Calculated properties

At the PBEsol ΔSCF on r2SCAN geometries level, the Al_Ga-V_O complex in InGaZnO4 [P2/m, #10] (Ga and Zn ordered in rows, charge 0, on the O site with 2 Ga at 1.88 to 2.15 Å and 2 Zn at 1.97 Å, atom: Al with 4 O at 1.76 to 1.78 Å, part of the defect) (remark: such values missed their lab check, which had only other elements) shows a ΔEB(Al 2p) relative to Al_Ga (q = 0) of -0.14 eV.
At the HSE06 ΔSCF level, an Al atom (bonded to 5 O at 1.77 to 2.05 Å; 3.2 Å into the amorphous Al2O3 from the SiO2/Al2O3 interface nearest the channel's lower face) in a stack of Al2O3/SiO2 gate stack on Si(001) (remark: atoms' shifts narrowly missed their lab check; one small model of the interface; the frozen core made Al's shifts 12% off in test molecules) shows a ΔEB(Al 2p) referenced to the average line position inside the a-Al2O3 layer of 0.44 eV.
According to LAK ΔSCF on r2SCAN geometries, an Al atom (bonded to 5 O at 1.73 to 2.00 Å; 4.1 Å into the amorphous Al2O3 from the electrode's outer plane) in a stack of amorphous Al2O3 MIM capacitor with Pt(111) electrodes (remark: atoms' shifts narrowly missed their lab check; one small model of the interface; the shift's zero is unsure by a few tenths of an eV; the frozen core made Al's shifts 12% off in test molecules) has an EB − ⟨EB⟩ for Al 2p (average taken in amorphous Al2O3, 3–5.5 Å from the metal) of -0.60 eV.
According to PBEsol ΔSCF on r2SCAN geometries, V_O in α-Al2O3 [R-3c, #167] (charge +2, atom: Al with 5 O at 1.78 to 1.94 Å, 2.2 Å from the defect) (remark: such values missed their lab check, which had only other elements) has an Al 2p core-level binding energy shift from the defect-free crystal of 1.03 eV.
According to PBEsol ΔSCF on HSE06 geometries, an Al atom (bonded to 4 O at 1.75 to 1.78 Å; 1.8 Å into the amorphous Al2O3 from the interface) in a stack of In0.5Ga0.5As(110) with an overlayer of Al2O3 (remark: atoms' shifts narrowly missed their lab check; one small model of the interface; the alloy is an ordered stand-in; the frozen core made Al's shifts 12% off in test molecules) has a ΔEB(Al 2p) referenced to the average line position inside the a-Al2O3 layer of -0.09 eV, an initial-state contribution to the Al 2p core-level shift relative to the mean line inside the amorphous Al2O3 of 0.17 eV and a final-state (relaxation) component of the Al 2p chemical shift referenced to the mean peak position inside the amorphous Al2O3 of -0.26 eV.
According to r2SCAN ΔSCF on HSE06 geometries, an Al atom (bonded to 4 O at 1.74 to 1.79 Å; 2.2 Å from the defect's centre; 4.8 Å into the amorphous Al2O3 from the interface at the Ga face (0001) of Al0.25Ga0.75N) at an O vacancy (charge +2; 3.9 Å into the amorphous Al2O3 from the interface at the N face (000-1) of Al0.25Ga0.75N) in a stack of Al0.25Ga0.75N(0001) with an overlayer of Al2O3 (remark: atoms' shifts narrowly missed their lab check; one small model of the interface; the glass has partly ordered; includes a wider rearrangement of the stack; atoms move off their sites; the frozen core made Al's shifts 12% off in test molecules; includes this model's interface dipole) has an Al 2p binding energy minus its average over interior sites of the Al0.25Ga0.75N without the defect of 1.75 eV.
According to PBEsol ΔSCF on r2SCAN geometries, the B_Al-C_N complex in AlN (charge -1, atom: Al with 3 N at 1.90 to 1.93 Å and 1 C at 1.94 Å, 1.9 Å from the defect) (remark: such values missed their lab check, which had only other elements) has an Al 2p core-level binding energy shift from the defect-free crystal of -1.11 eV.
According to r2SCAN ΔSCF, the Al_In-Si_In complex in cubic In2O3 (charge +1, on the In site with 6 O at 2.18 Å and the In site with 6 O at 2.13 to 2.23 Å, atom: Al with 5 O at 1.84 to 1.96 Å, part of the defect) (remark: such values missed their lab check, which had only other elements) has a ΔEB(Al 2p) relative to Al_In (q = 0) of 0.13 eV, an initial-state contribution to the Al 2p core-level shift relative to substitutional Al on the In site in charge state 0 of 0.10 eV and a final-state component of the Al 2p CLS (vs. Al_In with q = 0) of 0.03 eV.